- InAlAsSb (space group No. 25), at p = 1 GPa: hybrid DFT (HSE06) theoretical bandgap 0.88 eV
- Ag$_{2}$Pt$_{5}$Cu (space group No. 139): EAM (force field) atomic volume 14.6 Å3/atom
- Ba$_{2}$SrHf$_{2}$O$_{7}$ (space group No. 139): hybrid DFT (HSE06) lowest optical phonon frequency at Γ (imaginary shown as negative) 23.17 1/cm
- WVCSi (space group No. 25): DFT (r2SCAN) average DOS within approximately ±0.2 eV of the Fermi level 0.532 states/eV per atom, average Fermi velocity 2.874 10⁵ m/s, orientationally averaged unscreened plasma frequency 3.443 eV, orientation-averaged ρλ product 15.46 10⁻¹⁶ Ω m²